Simulation summary

DFT-r2SCAN predicts that the Ce-Ni-Al compound Ce2Ni2Al in P4/mbm, No. 127 has a net magnetic moment μ of 0.00 μ_B/atom.
DFT-r2SCAN gives calcium europium boride (Ca2EuB6) in P6/mmm, No. 191 a net magnetic moment μ of 0.78 μ_B/atom.
DFT-HSE06 predicts that K3Lu(O2)3 in P-62m, No. 189 has a net magnetic moment μ of 0.00 μ_B/atom.
DFT-r2SCAN predicts that sodium chromium titanium oxide (NaCrTi2O6) in C2/m, No. 12 has a net magnetic moment μ of 0.30 μ_B/atom.
r2SCAN+rVV10 predicts that the Pt-Zn-Al compound PtZn3Al in P2_13, No. 198 has a net magnetic moment μ of 0.00 μ_B/atom.
Experimentally, CeCo12B6 (R-3m) has a saturation moment per atom of 0.24 μB (4 K, at 2 T). DFT-r2SCAN predicts that cerium cobalt boride (CeCo12B6) in R-3m, No. 166 has a net magnetic moment μ of 0.47 μ_B/atom.
DFT-r2SCAN gives titanium tungsten carbide (Ti2WC3) in P6_3/mmc, No. 194 a net magnetic moment μ of 0.00 μ_B/atom.
DFT-r2SCAN gives Sc4Pt4Si7 in I4/mmm a net magnetic moment μ of 0.00 μ_B/atom.
DFT-PBE gives uranium beryllium germanide (UBe2Ge2) in I4/mmm, No. 139 a net magnetic moment μ of 0.45 μ_B/atom.
r2SCAN+rVV10 gives Cs10Fe2O3Se5 in P-3m1, No. 164 a net magnetic moment μ of 0.00 μ_B/atom.
DFT-r2SCAN gives lanthanum copper arsenide (La3Cu3As4) in C2/m, No. 12 a net magnetic moment μ of 0.00 μ_B/atom.
r2SCAN+rVV10 gives BrF (bromine monofluoride) in P1, No. 1 a net magnetic moment μ of 0.00 μ_B/atom.
DFT-r2SCAN predicts that lanthanum iron rhenium nitride (La2FeReN5) in P4/mcc, No. 124 has a net magnetic moment μ of 0.24 μ_B/atom.
r2SCAN+rVV10 predicts that Na2Sc2As2O in I4/mmm, No. 139 has a net magnetic moment μ of 0.00 μ_B/atom.
HSEsol predicts that indium titanium chloride (In2TiCl6) in Fm-3m, No. 225 has a net magnetic moment μ of 0.00 μ_B/atom.
DFT-PBE predicts that the Li-Ni compound LiNi7 in Fm-3m, No. 225 has a net magnetic moment μ of 0.48 μ_B/atom.
r2SCAN+rVV10 predicts that zirconium manganese nitride (Zr2Mn2N) in P-3m1, No. 164 has a net magnetic moment μ of 0.00 μ_B/atom.
r2SCAN+rVV10 predicts that ArAs2 in P-3m1, No. 164 has a net magnetic moment μ of 0.00 μ_B/atom.
DFT-r2SCAN predicts that LiErO2 in I41/amd (remark: 4f moments left out) has a net magnetic moment μ of 0.00 μ_B/atom.
DFT-r2SCAN gives LiNiCr4S8 in F-43m a net magnetic moment μ of 0.64 μ_B/atom.
r2SCAN+U gives Mn3Nb6O11 in P-3m1 (remark: the magnetic order is undecided) a net magnetic moment μ of 0.00 μ_B/atom.
DFT-r2SCAN gives PbAlB2O5F in Cm, No. 8 a net magnetic moment μ of 0.00 μ_B/atom.
DFT-PBE predicts that Sb2O3 (antimony(III) oxide) in R-3m, No. 166 has a net magnetic moment μ of 0.00 μ_B/atom.
DFT-r2SCAN predicts that Co2NiGa in I4/mmm has a net magnetic moment μ of 0.98 μ_B/atom.